Calculated properties

When trigonal Ge11Pb [P3m1, no. 156] is calculated with r²SCAN, the bulk modulus is 64 GPa.

When theta-TaN [P-6m2] (-1.5% biaxial strain in the (0001) plane) is calculated with PBE, the strain normal to the (0001) plane is 0.562 %.